Simulation summary

r2SCAN+U+rVV10 run on MoSeF7 [P21/c] finished: volumetric mass density = 3.89 g cm⁻³, ΔE vs. competing phases = 40 meV per atom, density of states at the Fermi level = 0.04 per eV per atom
rev-vdW-DF2 run on Pd3Sc2S6 [C2/m] finished: volumetric mass density = 4.65 g cm⁻³, ΔE vs. competing phases = 167 meV per atom
r2SCAN run on MoMn4OsZn2C [Pmmm] finished: volumetric mass density = 9.15 g cm⁻³, cohesive energy E_c = 4.14 eV atom⁻¹, density of states at the Fermi level = 0.377 per eV per atom
r2SCAN run on Ce2Al7 [Imma] finished: volumetric mass density = 4.27 g cm⁻³, ΔE vs. competing phases = 58 meV per atom, cohesive energy E_c = 4.03 eV atom⁻¹, density of states at the Fermi level = 0.72 per eV per atom
r2SCAN run on HgZnI2 [I-4m2] finished: volumetric mass density = 5.68 g cm⁻³, ΔE vs. competing phases = 63 meV per atom, cohesive energy E_c = 1.58 eV atom⁻¹
r2SCAN+rVV10 run on Co2RhSb3 [P63/mmc] finished: volumetric mass density = 9.43 g cm⁻³, ΔE vs. competing phases = 88 meV per atom, cohesive energy E_c = 4.23 eV atom⁻¹, density of states at the Fermi level = 0.49 per eV per atom
r2SCAN run on GaSiO2 [P1] finished: volumetric mass density = 3.46 g cm⁻³, ΔE vs. competing phases = 58 meV per atom, cohesive energy E_c = 5.51 eV atom⁻¹, density of states at the Fermi level = 0.07 per eV per atom
r2SCAN run on BaBiCuF7 [P21/c] finished: volumetric mass density = 6.28 g cm⁻³, ΔE vs. competing phases = 11 meV per atom, cohesive energy E_c = 4.30 eV atom⁻¹
r2SCAN+rVV10 run on ZrCoNi2P [F-43m] finished: volumetric mass density = 8.07 g cm⁻³, ΔE vs. competing phases = 148 meV per atom, cohesive energy E_c = 5.50 eV atom⁻¹, density of states at the Fermi level = 0.54 per eV per atom
r2SCAN run on NiB8 [Pm] finished: volumetric mass density = 3.43 g cm⁻³, ΔE vs. competing phases = 118 meV per atom, cohesive energy E_c = 5.96 eV atom⁻¹, density of states at the Fermi level = 0.16 per eV per atom
r2SCAN+U+rVV10 run on BiTiSiO5 [P-1] finished: volumetric mass density = 5.96 g cm⁻³, ΔE vs. competing phases = 99 meV per atom
r2SCAN run on CoZn2In [P21] finished: volumetric mass density = 7.77 g cm⁻³, ΔE vs. competing phases = 28 meV per atom, cohesive energy E_c = 2.55 eV atom⁻¹, density of states at the Fermi level = 0.37 per eV per atom
r2SCAN run on MgScZrN3 [C2/m] finished: volumetric mass density = 4.90 g cm⁻³, ΔE vs. competing phases = 6 meV per atom, cohesive energy E_c = 6.09 eV atom⁻¹
r2SCAN run on Lu8O11 [P212121], no spin finished: volumetric mass density = 9.40 g cm⁻³, cohesive energy E_c = 7.16 eV atom⁻¹
r2SCAN+rVV10 run on PmTaBr8 [P2/c] finished: volumetric mass density = 4.87 g cm⁻³, ΔE vs. competing phases = 46 meV per atom
r2SCAN run on Os3Te [P63/mmc] finished: volumetric mass density = 18.55 g cm⁻³, ΔE vs. competing phases = 1096 meV per atom, cohesive energy E_c = 5.62 eV atom⁻¹, density of states at the Fermi level = 0.86 per eV per atom
r2SCAN run on Ge3MoN4 [P-1] finished: volumetric mass density = 5.45 g cm⁻³, ΔE vs. competing phases = 22 meV per atom, cohesive energy E_c = 4.79 eV atom⁻¹, density of states at the Fermi level = 0.05 per eV per atom
r2SCAN run on Ti6Ge [Cmcm] finished: volumetric mass density = 5.16 g cm⁻³, ΔE vs. competing phases = 43 meV per atom, cohesive energy E_c = 4.81 eV atom⁻¹, density of states at the Fermi level = 0.58 per eV per atom
r2SCAN run on Ba4La2HfTi5H6O12 [P-3m1] finished: volumetric mass density = 6.03 g cm⁻³, ΔE vs. competing phases = 71 meV per atom, cohesive energy E_c = 5.62 eV atom⁻¹, density of states at the Fermi level = 0.13 per eV per atom
r2SCAN run on Ba5GeN2 [I4/mmm] finished: volumetric mass density = 5.74 g cm⁻³, ΔE vs. competing phases = 247 meV per atom, cohesive energy E_c = 3.35 eV atom⁻¹, density of states at the Fermi level = 0.01 per eV per atom
r2SCAN run on Ag3RhHfO5 [Cc] finished: volumetric mass density = 8.17 g cm⁻³, ΔE vs. competing phases = 50 meV per atom, cohesive energy E_c = 4.89 eV atom⁻¹
r2SCAN+rVV10 run on La2PNSe4 [P21] finished: volumetric mass density = 5.65 g cm⁻³, ΔE vs. competing phases = 100 meV per atom, cohesive energy E_c = 4.98 eV atom⁻¹
r2SCAN+rVV10 run on YPd3Bi3 [Cmc21] finished: volumetric mass density = 10.62 g cm⁻³, ΔE vs. competing phases = 68 meV per atom, cohesive energy E_c = 4.18 eV atom⁻¹, density of states at the Fermi level = 0.23 per eV per atom
r2SCAN+U+rVV10 run on FeRhO2(SO4) [Fddd] finished: volumetric mass density = 4.61 g cm⁻³, ΔE vs. competing phases = 152 meV per atom
r2SCAN run on Ga7B3 [R-3] finished: volumetric mass density = 5.31 g cm⁻³, ΔE vs. competing phases = 55 meV per atom, cohesive energy E_c = 3.79 eV atom⁻¹, density of states at the Fermi level = 0.16 per eV per atom
r2SCAN+rVV10 run on CeScCdH7 [P4/nmm] finished: volumetric mass density = 5.44 g cm⁻³, ΔE vs. competing phases = 117 meV per atom, cohesive energy E_c = 3.02 eV atom⁻¹, density of states at the Fermi level = 0.27 per eV per atom
r2SCAN+rVV10 run on In2WSe4 [Pnma], no spin finished: volumetric mass density = 5.72 g cm⁻³, cohesive energy E_c = 3.83 eV atom⁻¹
r2SCAN run on Y2MoO5 [P2/m] finished: volumetric mass density = 5.56 g cm⁻³, ΔE vs. competing phases = 34 meV per atom, cohesive energy E_c = 6.74 eV atom⁻¹
r2SCAN run on NbVCo [Imma] finished: volumetric mass density = 8.15 g cm⁻³, ΔE vs. competing phases = 20 meV per atom, cohesive energy E_c = 5.39 eV atom⁻¹, density of states at the Fermi level = 0.96 per eV per atom
r2SCAN+rVV10 run on Si2Se3 [Cmcm] finished: volumetric mass density = 3.61 g cm⁻³, ΔE vs. competing phases = 38 meV per atom, cohesive energy E_c = 3.96 eV atom⁻¹
r2SCAN run on Ba3YWAs5 [P-1] finished: volumetric mass density = 5.59 g cm⁻³, ΔE vs. competing phases = 75 meV per atom, cohesive energy E_c = 4.39 eV atom⁻¹
r2SCAN run on NbFe2Rh3 [P4mm] finished: volumetric mass density = 10.41 g cm⁻³, ΔE vs. competing phases = 44 meV per atom, cohesive energy E_c = 5.69 eV atom⁻¹, density of states at the Fermi level = 0.65 per eV per atom